Simulation summary

formula	space group	case	theory	remark	result
AgIn$_{5}$	P-62m	-	LDA	-	electronic density of states near the Fermi level (within about 0.2 eV) 0.412 states/eV per atom
Mg2Cd4SeSTe4	Cm, #8	-	HSE06	-	heat of formation -0.82 eV/atom
MoSi2	P6222	on the lattice of CrSi2	MS0	doubtful: the gap is so narrow that the bands may be crossed or inverted	calculated E$_{gap}$ 0.12 eV
Zr$_{2}$SnS$_{2}$Se$_{4}$	P3m1	+2.4% uniaxial deformation along [11-20], cell otherwise fixed	HISS	-	calculated lowest direct bandgap 1.930 eV